DFT results

At the DFT-LDA level, LiCa4TaNb2O12 (I4/mmm) (remark: doubtful: it includes the strain energy of another functional's geometry) shows a formation enthalpy of -3.06 eV per atom.

According to DFT-LDA, La6GeBi2 (Amm2) (remark: doubtful: it includes the strain energy of another functional's geometry) has a formation enthalpy of -0.71 eV per atom.

According to vdW-DF-C09, Rh4Ni2In2BC (I4/mmm) (remark: doubtful: it includes the strain energy of another functional's geometry) has a formation enthalpy of -0.24 eV per atom.

At the r2SCAN meta-GGA level, Mo2Ni7 (C2/m) shows a formation enthalpy of 0.02 eV per atom.

According to vdW-DF2, Hf3VN (C2/m) (remark: doubtful: it includes the strain energy of another functional's geometry) has a formation enthalpy of -0.60 eV per atom.

According to RPA@PBEsol, Ir2NiSn (P4/mmm) (remark: doubtful: it includes the strain energy of another functional's geometry) has a formation enthalpy of -0.09 eV per atom.

At the SOGGA level, Zr4ZnCdO (P-1) (remark: doubtful: it includes the strain energy of another functional's geometry) shows a formation enthalpy of -0.90 eV per atom.

According to MACE-MPA-0 (machine-learned potential), LaTiAl2O6 (P-3m1) has a formation enthalpy of -3.02 eV per atom.